zinc-blende GaP, Cd(Ga)-v(Ga) complex, charge -2, atom: Cd with 4 P at 2.50 to 2.76 Å, part of the defect
functional: PBEsol ΔSCF on r2SCAN geometries
remark: such values missed their lab check, which had only other elements; one k-point can split like atoms by about 0.3 eV
Cd 3d BE shift referenced to the cadmium-on-gallium defect with charge -1: 0.04 eV

Ti(NMe2)4 adsorbed on hydroxylated β-Ga2O3(010), with 5.8 terminal OH and 5.8 bridging OH per nm², undissociated, 0.73 molecules/nm²
functional: HSE06-D3//r2SCAN+rVV10
remark: not checked against measurements; partly dissociated, with a bond stretched by over 18%; at best metastable, as a reacted form is lower in r2SCAN+rVV10
E_ad (negative values indicate attraction to the surface): -1.21 eV